Computed values

[GGA-PBEsol] LaRu2Si2 [I4/mmm]: near-Fermi-level density of states (DOS, window half-width ≈ 0.2 eV) = 0.440 states/eV per atom
[optB86b-vdW] Ba [Im-3m, #229]: near-Fermi-level density of states (DOS, window half-width ≈ 0.2 eV) = 1.239 states/eV per atom, mean Fermi velocity ⟨vF⟩ = 4.025 10⁵ m/s
[GGA-PBE] BP [Fm-3m, #225]: near-Fermi-level density of states (DOS, window half-width ≈ 0.2 eV) = 0.373 states/eV per atom, mean Fermi velocity ⟨vF⟩ = 10.97 10⁵ m/s
[DFT-LDA] Nb3Sb [Pm-3n, #223], P = 6 GPa (remark: doubtful): near-Fermi-level density of states (DOS, window half-width ≈ 0.2 eV) = 0.457 states/eV per atom
[GGA-PBE] L12 LuAl3: near-Fermi-level density of states (DOS, window half-width ≈ 0.2 eV) = 0.324 states/eV per atom, mean Fermi velocity ⟨vF⟩ = 7.403 10⁵ m/s
[WC] TaNb [P4/nmm], on the lattice of TaMo: near-Fermi-level density of states (DOS, window half-width ≈ 0.2 eV) = 1.244 states/eV per atom, mean Fermi velocity ⟨vF⟩ = 5.481 10⁵ m/s
[GGA-PBEsol] Ti2Ag [I4/mmm, #139]: near-Fermi-level density of states (DOS, window half-width ≈ 0.2 eV) = 0.700 states/eV per atom, mean Fermi velocity ⟨vF⟩ = 3.387 10⁵ m/s, free-carrier plasma energy averaged over all directions = 3.988 eV, basal-plane Drude plasma energy ħω_p = 3.678 eV, free-carrier plasma energy in the c direction = 4.544 eV, ⟨ρλ⟩ (orientational average) = 13.31 10⁻¹⁶ Ω m²
[GGA-PBEsol] alpha-ThSi2-type CaSi2: near-Fermi-level density of states (DOS, window half-width ≈ 0.2 eV) = 0.262 states/eV per atom, free-carrier plasma energy averaged over all directions = 4.034 eV, basal-plane Drude plasma energy ħω_p = 4.409 eV, free-carrier plasma energy in the c direction = 3.153 eV, ⟨ρλ⟩ (orientational average) = 21.70 10⁻¹⁶ Ω m², product of resistivity and electron mean free path in the ab plane = 18.94 10⁻¹⁶ Ω m²
[GGA-PBE] WTiN [Pmn21]: near-Fermi-level density of states (DOS, window half-width ≈ 0.2 eV) = 0.491 states/eV per atom
[GGA-PBEsol] L12 ZrIr3 [Pm-3m], -1.5% biaxial strain in the (001) plane: near-Fermi-level density of states (DOS, window half-width ≈ 0.2 eV) = 0.639 states/eV per atom, mean Fermi velocity ⟨vF⟩ = 5.509 10⁵ m/s, free-carrier plasma energy averaged over all directions = 6.362 eV, basal-plane Drude plasma energy ħω_p = 6.435 eV, free-carrier plasma energy in the c direction = 6.215 eV, ⟨ρλ⟩ (orientational average) = 7.803 10⁻¹⁶ Ω m²
[r²SCAN] face-centered cubic Pt: near-Fermi-level density of states (DOS, window half-width ≈ 0.2 eV) = 1.756 states/eV per atom, mean Fermi velocity ⟨vF⟩ = 4.400 10⁵ m/s, free-carrier plasma energy averaged over all directions = 8.831 eV, ⟨ρλ⟩ (orientational average) = 3.605 10⁻¹⁶ Ω m² [experiment: plasma energy 6.6 eV (300 K, infrared Drude fit)]
[r²SCAN] fluorite-type PtSn2: near-Fermi-level density of states (DOS, window half-width ≈ 0.2 eV) = 0.305 states/eV per atom, mean Fermi velocity ⟨vF⟩ = 9.589 10⁵ m/s